MnNiAlSi(110) (F4̄3m, #216), 6.0 Å thin film | PBE (remark: doubtful) | surface energy σ: 1.28 J/m^2
KNi2Se2 (I4/mmm), (100) surface, 5.8 Å film | BLYP | surface energy σ: 0.36 J/m^2
zirconium disulfide (ZrS₂) (P2₁/c, #14), (001)-oriented surface, 12.4 Å thin film | r2SCAN (remark: doubtful: it includes the strain energy of another functional's geometry) | surface energy σ: 0.93 J/m^2
PdAuSn2 (P-3m1), (10-10) surface, 14.7 Å film | PBE | surface energy σ: 0.67 J/m^2
Ta₃CN₂(010) (Amm2, #38), 4.5 Å thin film | PBEsol | surface energy σ: 3.84 J/m^2
tantalum pentoxide (Ta₂O₅) (Cmmm, #65), (010)-oriented surface, 13.1 Å thin film | PBEsol (remark: doubtful: it includes the strain energy of another functional's geometry) | surface energy σ: 0.80 J/m^2
ZrBeSi(112̄0) (P6₃/mmc, #194), 5.6 Å thin film | LDA (remark: doubtful: it includes the strain energy of another functional's geometry) | surface energy σ: 2.79 J/m^2
TiCu(110) (P4/mmm, #123), 7.4 Å thin film | PBE (remark: doubtful: it includes the strain energy of another functional's geometry) | surface energy σ: 1.62 J/m^2
CdHgSTe (P3m1), (11-20) surface, 4.4 Å film | RPBE (remark: doubtful: it includes the strain energy of another functional's geometry) | surface energy σ: 0.00 J/m^2
Pd₂Pt₄Ge₃(010) (Amm2, #38), 5.8 Å thin film | PBE (remark: doubtful: it includes the strain energy of another functional's geometry) | surface energy σ: 1.19 J/m^2
PtPdGe2 (Pmn21), (100) surface, 7.3 Å film | PBEsol | surface energy σ: 1.39 J/m^2
Zr₂CN(112̄0) (R3̄m, #166), 8.2 Å thin film | PBE (remark: doubtful: it includes the strain energy of another functional's geometry) | surface energy σ: 2.97 J/m^2
strontianite (SrCO3) (Pnma), (001) surface, 4.3 Å film | PBE | surface energy σ: 0.51 J/m^2
MgLa₂TiO₆(010) (P2₁/c, #14), 5.6 Å thin film | SevenNet-0 (machine-learned potential) | surface energy σ: 0.91 J/m^2
Th2S3-type Ti2O3 (Pnma), (001) surface, 16.4 Å film | AM05 (remark: doubtful: it includes the strain energy of another functional's geometry) | surface energy σ: 2.04 J/m^2
barium manganese arsenide (BaMn₂As₂) (I4/mmm, #139), (101)-oriented surface, 11.2 Å thin film | PBE (remark: not the ground state) | surface energy σ: 0.79 J/m^2